{"formula": "otherwise chlorine-terminated Si(001) 2x1 surface", "case": "reaction SiH3CH3(g) → SiH2CH3* + H* (dissociative adsorption) at the two atoms of one dimer (bare Si and bare Si), 2.36 nm² supercell", "xc": "transition-state theory on rev-vdW-DF2//r²SCAN+rVV10", "remark": "r2SCAN+rVV10 missed its lab check on barriers", "log10 of the gas-surface reaction rate in s⁻¹ per free site at a reactant gas pressure of 1 Torr and 400 °C": 4.1, "log10 of the gas-surface reaction rate in s⁻¹ per free site at a reactant gas pressure of 1 Torr and 600 °C": 3.6, "log10 of the gas-surface reaction rate in s⁻¹ per free site at a reactant gas pressure of 1 Torr and 800 °C": 3.4, "log10 of the gas-surface reaction rate in s⁻¹ per free site at a reactant gas pressure of 1 Torr and 1000 °C": 3.2, "common logarithm of the rate constant in s⁻¹ for the adsorbed reactant to cross the barrier at 400 °C": 10.2, "common logarithm of the rate constant in s⁻¹ for the adsorbed reactant to cross the barrier at 600 °C": 10.7}
{"formula": "hydroxylated low-quartz SiO2(0001) with 9.7 geminal Si-OH per nm²", "case": "etch step (*O)2SiF2 + HCOOH(g) → (*O)SiF2(OCHO) + *OH (HCOOH breaking the Si-O back bond), 1.44 nm² supercell", "xc": "transition-state theory on RPBE//r²SCAN+rVV10", "remark": "r2SCAN+rVV10 missed its lab check on barriers", "log10 of the rate of passing over the activation barrier in s⁻¹ per available site, gas reactant at 1 Torr, 25 °C": -35.1, "log10 of the rate of passing over the activation barrier in s⁻¹ per available site, gas reactant at 1 Torr, 250 °C": -20.3, "log10 of the rate of passing over the activation barrier in s⁻¹ per available site, gas reactant at 1 Torr, 600 °C": -12.3, "lg(k/s⁻¹) at 25 °C, reactant already adsorbed": -25.5, "lg(k/s⁻¹) at 250 °C, reactant already adsorbed": -9.7}